[LAK] B3 beryllium selenide, +1.2% biaxial strain in the (111) plane: atomic volume = 17.9 Å³ per atom
[DFT-PBEsol] TaMoCo₆ [P4/mmm]: theoretical band-gap energy = 0.00 eV
[DFT-HSE06] CsLiMgS₂ [C2/m]: theoretical minimum direct energy gap = 4.234 eV
[WC] Ni3In [P63/mmc], -1.6% uniaxial strain along [1-100]: electronic density of states near the Fermi level (within about 0.2 eV) = 1.111 states/eV per atom, spin polarisation of the electronic states near the Fermi level = -40.33 %, maximum local spin moment = 0.197 μ_B